Computed values

* Pnma SrTa2O6 (100) grown on I-42d ZnGeAs2 (110), fit 2: r2SCAN+rVV10 with HSE06 band edges hole barrier from SrTa2O6 into ZnGeAs2 -4.72 eV, electron barrier from ZnGeAs2 into SrTa2O6 -0.935 eV
* I4/mmm Ba3In2O6 (001) grown on P-421m BaTe3 (001): r2SCAN+rVV10 with HSE06 band edges hole barrier from Ba3In2O6 into BaTe3 0.0349 eV, electron barrier from BaTe3 into Ba3In2O6 0.768 eV